formula  space group  functional  formation energy from the elements [eV/atom]
MnCu5Al2  P4/mmm  r²SCAN  -0.19
ZrOSe  P4/nmm, #129  r²SCAN  -2.60
La5Mg3  P4/mmm  r²SCAN  -0.09
AgCu3Se2  C2/m  r²SCAN  -0.10
LiScAgIn  F-43m, #216  r²SCAN  -0.41
K2FeC4O4  Fddd, #70  r²SCAN  -0.98
Y2Rh3Ir2B4  Fmmm, #69  r²SCAN  -0.79
La2TlGe2  P4/mbm  r²SCAN  -0.82
Ag3O  P-31m, #162  r²SCAN  -0.13
AgInCl4  P-42c, #112  r2SCAN+rVV10  -1.10
Ra2VBr6  P21/c, #14  r2SCAN+U+rVV10  -2.07
Y2HfZrN4  P2/m, #10  r²SCAN  -1.98